formula  symmetry  method  remark  result  observed
actinium iron molybdenum oxide (Ac3Fe2Mo2O13)  No. 139  r²SCAN+U  -  computed least direct gap 1.33 eV  -
Na2MnGeS4  No. 82  HSE  -  computed least direct gap 3.26 eV  -
nickel manganese oxide (NiMnO2)  No. 166  HSE  -  computed least direct gap 3.74 eV  -
KCeGeSe4  No. 4  r²SCAN  -  computed least direct gap 0.94 eV  -
mercury beryllium telluride (Hg3BeTe4)  No. 215  HSE  -  computed least direct gap 0.88 eV; density 7.37 g/cm³; energy above competing phases 34 meV/atom  -
SiF4 (silicon tetrafluoride)  No. 217  HSE06+D3  -  computed least direct gap 10.91 eV; density 2.17 g/cm³  density 2.18 g/cm³
K2PtI2F2  No. 71  HSE  -  computed least direct gap 1.54 eV  -
Mn2VSbO6  No. 146  r²SCAN  -  computed least direct gap 0.78 eV  -
rubidium samarium scandium selenide (Rb2SmScSe4)  No. 166  HSE  4f levels left out  computed least direct gap 3.09 eV  -
Sr2SiO3(CO3)  P21  HSE  -  computed least direct gap 6.68 eV  -
thallium silver copper fluoride (Tl2AgCuF6)  No. 225  r²SCANh  -  computed least direct gap 1.56 eV; density 7.51 g/cm³  -
sodium niobium sulfide (NaNbS2)  No. 194  HSE  -  computed least direct gap 1.83 eV; density 4.24 g/cm³; energy above competing phases -69 meV/atom  -